Computed values

With DFT (r2SCAN), we obtain for Sr4Ca4Si3Ge (space group I4mm, #107) a formation energy from the elements of -0.54 eV per atom.